First-principles data

DFT (r2SCAN) predicts that tetragonal ThCo2Si2 (space group No. 139) has a total magnetic moment per atom of 0.29 μ_B/atom. hybrid DFT (HSE06) gives orthorhombic Ca3AlP3 (space group No. 64) a calculated smallest direct band-gap energy Eg,dir of 1.88 eV. r²SCAN+rVV10 gives cubic Y4ON3 (space group No. 221) a V/N of 14.3 A^3/atom. DFT (r2SCAN) predicts that Heusler Ni2HfGa has a G-modulus of 39 GPa and a tensile modulus of 108 GPa. DFT-PBE gives CsSc4Ru2Te (space group P4/nmm) a V/N of 29.8 A^3/atom. DFT (r2SCAN) gives a (1 1 0)-oriented surface of B11 TiAu a workfunction of 4.56 eV. DFT (r2SCAN) gives the (111) surface of Nb3Si (space group Pm-3m) a workfunction of 4.63 eV. DFT-PBE predicts that LuCCl (space group C2/m) (compare: mixture) has a DFT-PBE atomic volume of 20.91 A^3/atom and a formation energy (DFT-PBE) of -1.199 eV atom⁻¹. VASP (PBE, rigid bands) gives H|Si3Ge1|H at +1% strain with 12×10¹² holes per cm² an electric-field-induced band gap shift of -135 meV and a capacitance-equivalent oxide thickness of 1.83 nm. VASP (PBE, half hole) gives the H3CO–Si(O)(O)–Si–OH surface dimer under +0.5% strain an O 1s chemical shift of 0.46 eV, a Si 2p XPS shift of the left-hand atom of 2.60 eV and a Si 2p XPS shift of the right-hand atom of 1.03 eV. DFT (r2SCAN) gives rhombohedral ZnAl2Rh2O7 (space group No. 160) a crystal density of 5.95 g cm⁻³, an energy above the convex hull of competing phases of 56 meV per atom and a cohesion energy of 5.29 eV atom⁻¹. In the lab, BaFeO3 (perovskite type) shows a density of 6.303 g/cm³ (X-ray cell volume). r²SCAN+U gives 12R-BaFeO3 (space group No. 166) a crystal density of 6.12 g cm⁻³, an energy above the convex hull of competing phases of 8 meV per atom and a DOS at EF of 0.12 per eV per atom. DFT (r2SCAN) predicts that KNi2As2 (space group C2/m) has a formation energy of -0.46 eV atom⁻¹. r²SCAN+rVV10 gives tetragonal calcium hydride iodide (space group No. 129) a total magnetic moment per atom of 0.00 μ_B/atom. DFT-PBE predicts that a (11-21)-oriented surface of hexagonal BaAu (space group No. 187) has a specific surface energy of 0.25 J/m². PET-MAD gives the (001) surface of La5Rh4P (space group Immm) an ETS for N2 dissociation (relaxed and evaluated with an ML potential) of 0.36 eV, an E_ads(N2, molecular) (MLIP energies and geometries) of -0.80 eV and a dissociative adsorption energy of N2 with fragments on neighboring sites, relaxed and evaluated with a machine-learned potential of -0.76 eV.